## InSb$_{2}$S$_{4}$Cl (C2/m)
r2SCAN+rVV10 results
average In vibrational frequency ω$_{av}$: 118 1/cm
average Sb vibrational frequency ω$_{av}$: 104 1/cm
average S vibrational frequency ω$_{av}$: 232 1/cm
average Cl vibrational frequency ω$_{av}$: 141 1/cm

## MnScIrO6 (P-31c)
r2SCAN+U results
mean vibrational frequency: 367 1/cm
Debye temperature θ$_{D}$ from the average phonon frequency: 705 K
largest phonon band gap: 29 1/cm
ZPE: 68.3 meV per atom
isochoric specific heat capacity (298 K): 0.439 J/g·K

## CaAgAs (Pnma)
r²SCAN results
average Ca vibrational frequency ω$_{av}$: 174 1/cm
average Ag vibrational frequency ω$_{av}$: 80 1/cm
average As vibrational frequency ω$_{av}$: 143 1/cm

## RbRa$_{2}$Ni$_{2}$F$_{9}$ (R3m)
r2SCAN+U results
average Rb vibrational frequency ω$_{av}$: 92 1/cm
average Ra vibrational frequency ω$_{av}$: 79 1/cm
average Ni vibrational frequency ω$_{av}$: 233 1/cm
average F vibrational frequency ω$_{av}$: 253 1/cm